Simulation summary

Calculations on Ba3Ca2S6Sr in C2/m with r²SCAN+rVV10 yield a ratio of bulk to shear moduli (K/G) of 1.66, a compressional wave velocity of 4.99 km/s, a transverse sound velocity of 2.88 km/s, an average sound velocity of 3.20 km/s, a θ_Debye of 313 K and a κL,min of 0.64 W/mK.
With r²SCAN+rVV10, we obtain for Pr2(C2O4)3·6H2O in P-1 a ratio of bulk to shear moduli (K/G) of 2.42, a compressional wave velocity of 4.25 km/s, a transverse sound velocity of 2.19 km/s, an average sound velocity of 2.46 km/s, a θ_Debye of 337 K and a κL,min of 1.0 W/mK.
Calculations on Rh4Sb3Sn in Pm with r2SCAN (remark: metallic, and in good metals electrons carry most of the heat) yield a ratio of bulk to shear moduli (K/G) of 2.37, a compressional wave velocity of 4.78 km/s, a transverse sound velocity of 2.48 km/s, an average sound velocity of 2.78 km/s, a θ_Debye of 313 K and a κL,min of 0.78 W/mK.
With r²SCAN+U, we obtain for CrF6Li2 in P2_1/c a ratio of bulk to shear moduli (K/G) of 1.78, a compressional wave velocity of 5.55 km/s, a transverse sound velocity of 3.15 km/s, an average sound velocity of 3.50 km/s, a θ_Debye of 481 K and a κL,min of 1.4 W/mK.
With r²SCAN+rVV10, we obtain for beta-AgI in P63mc a ratio of bulk to shear moduli (K/G) of 8.04, a compressional wave velocity of 2.58 km/s, a transverse sound velocity of 0.84 km/s, an average sound velocity of 0.96 km/s, a θ_Debye of 88 K and a κL,min of 0.22 W/mK. Experiment gives AgI (P63mc) a Debye temperature of 116 K (β, single crystal). Experiment gives AgI (phase not stated) a longitudinal speed of sound of 2.29 km/s (298 K) and a transverse speed of sound of 0.88 km/s (298 K).
With r²SCAN+rVV10, we obtain for La2Sc2Bi2P in I4/mmm (remark: metallic, and in good metals electrons carry most of the heat) a ratio of bulk to shear moduli (K/G) of 1.85, a compressional wave velocity of 4.03 km/s, a transverse sound velocity of 2.26 km/s, an average sound velocity of 2.52 km/s, a θ_Debye of 245 K and a κL,min of 0.51 W/mK.
With r2SCAN, we obtain for La2TaIr4Ge3 in P-4m2 (remark: metallic, and in good metals electrons carry most of the heat) a ratio of bulk to shear moduli (K/G) of 3.00, a compressional wave velocity of 4.35 km/s, a transverse sound velocity of 2.09 km/s, an average sound velocity of 2.35 km/s, a θ_Debye of 262 K and a κL,min of 0.66 W/mK.
With r²SCAN+U, we obtain for zinc-blende CoO a ratio of bulk to shear moduli (K/G) of 3.88, a compressional wave velocity of 6.06 km/s, a transverse sound velocity of 2.66 km/s, an average sound velocity of 3.00 km/s, a θ_Debye of 391 K and a κL,min of 1.2 W/mK. Measurements on CoO (Fm-3m) find a Debye temperature of 517 K (298 K, from elastic constants). Measurements on CoO (rock salt, Fm-3m) find a longitudinal speed of sound of 6.612 km/s (single crystal, 300 K, Hill average from single-crystal constants, resonance) and a transverse speed of sound of 3.343 km/s (single crystal, 300 K, Hill average from single-crystal constants, resonance).
Calculations on HfMnO6Y2 in P2_1/c with r²SCAN+U yield a ratio of bulk to shear moduli (K/G) of 2.27, a compressional wave velocity of 6.01 km/s, a transverse sound velocity of 3.17 km/s, an average sound velocity of 3.54 km/s, a θ_Debye of 453 K and a κL,min of 1.3 W/mK.
With r2SCAN, we obtain for Cr2W3 in P4/mmm (remark: metallic, and in good metals electrons carry most of the heat) a ratio of bulk to shear moduli (K/G) of 2.11, a compressional wave velocity of 5.59 km/s, a transverse sound velocity of 3.01 km/s, an average sound velocity of 3.36 km/s, a θ_Debye of 414 K and a κL,min of 1.1 W/mK.
With r²SCAN+rVV10, we obtain for Ba8Ga2Pt in C2/m (remark: metallic, and in good metals electrons carry most of the heat) a ratio of bulk to shear moduli (K/G) of 2.10, a compressional wave velocity of 2.11 km/s, a transverse sound velocity of 1.14 km/s, an average sound velocity of 1.27 km/s, a θ_Debye of 104 K and a κL,min of 0.18 W/mK.
Calculations on MoSSe in P-6m2 with r²SCAN+rVV10 yield a ratio of bulk to shear moduli (K/G) of 1.44, a compressional wave velocity of 4.18 km/s, a transverse sound velocity of 2.51 km/s, an average sound velocity of 2.78 km/s, a θ_Debye of 308 K and a κL,min of 0.71 W/mK.
With r2SCAN, we obtain for FeGe3Ir4Y2 in P-4m2 (remark: metallic, and in good metals electrons carry most of the heat) a ratio of bulk to shear moduli (K/G) of 3.19, a compressional wave velocity of 4.63 km/s, a transverse sound velocity of 2.17 km/s, an average sound velocity of 2.45 km/s, a θ_Debye of 281 K and a κL,min of 0.74 W/mK.
Calculations on FeMn6N2Sn in P4/mmm with r2SCAN (remark: metallic, and in good metals electrons carry most of the heat) yield a ratio of bulk to shear moduli (K/G) of 1.68, a compressional wave velocity of 5.72 km/s, a transverse sound velocity of 3.29 km/s, an average sound velocity of 3.66 km/s, a θ_Debye of 465 K and a κL,min of 1.2 W/mK.
With r2SCAN, we obtain for CaEu2O6Sb in P2_1/c (remark: metallic, and in good metals electrons carry most of the heat) a ratio of bulk to shear moduli (K/G) of 2.03, a compressional wave velocity of 5.80 km/s, a transverse sound velocity of 3.16 km/s, an average sound velocity of 3.52 km/s, a θ_Debye of 439 K and a κL,min of 1.2 W/mK.
Calculations on As2Ba2Fe in Ibam with r²SCAN+rVV10 yield a ratio of bulk to shear moduli (K/G) of 2.04, a compressional wave velocity of 3.63 km/s, a transverse sound velocity of 1.97 km/s, an average sound velocity of 2.20 km/s, a θ_Debye of 212 K and a κL,min of 0.44 W/mK.